Computed values

Task: estimate the optB88-vdW//rev-vdW-DF2 result for the reaction Ir(cod)(Cp)* → Ir(cyclo[CCHCHCHCH])(cod)* + H* on Ir(211) (cod: 1,5-cyclooctadiene) (remark: the same calculation in rev-vdW-DF2 missed its lab check).
Answer: activation barrier from the adsorbed reactant 0.76 eV and energy of the transition state relative to the gas-phase reactant -1.48 eV

Task: estimate the DD-PBE0 on HSE06 geometries result for substitutional B next to the vacancy in cubic diamond (C) (charge -1, spin 1, about C3v symmetry) (remark: such values missed their lab check; not corrected for spin contamination).
Answer: zero-field splitting D (spin-spin part only) 4134 MHz and size of the zero-field splitting E (spin-spin part only) 0.00 MHz